First-principles data

crystal; symmetry; system; functional; theoretical band-gap energy [eV]; experimental value
Ir4Mn; C2/m, No. 12; at 8 GPa; PBEsol+SOC; 0.00; -
Sc7Ni2Te2; Imm2, No. 44; -; AM05; 0.00; -
InGa3Al3As7; R3m, No. 160; on the lattice of InGa3Al3P7; HSE03+SOC; 1.12; -
ZrMn6GaSn5; P-6m2, No. 187; -; GGA-PBEsol; 0.00; -
Ti6Co5Ir; Immm, No. 71; +2% uniaxial strain along [010]; HSE06 hybrid DFT; 0.00; -
GeTe2; Pa-3, No. 205; on the lattice of PbTe2; r2SCAN meta-GGA; 0.42; GeTe2 (cubic): optical gap = 0.7 eV (film, annealed at 200 °C, crystallised, some Te-Te bonds, Tauc plot)
AlOBr; Pmmn, No. 59; -; GW (G₀W₀@PBEsol); 6.68; -
C16H11ClO; P1, No. 1; -; r2SCAN+D3(BJ); 2.37; -
W2Fe3As; P63/mmc, No. 194; -; GGA-PBEsol; 0.00; -
CaGeC2O6; R-3, No. 148; -; HSE06 hybrid DFT; 4.91; -
InBiNb2O8; I-4, No. 82; -; r2SCAN meta-GGA; 2.05; -
2H delafossite YCuO2; -; +2.4% biaxial strain in the (10-10) plane; evGW0@r2SCAN; 3.87; unstrained YCuO2 (phase not stated): optical gap = 3.5 eV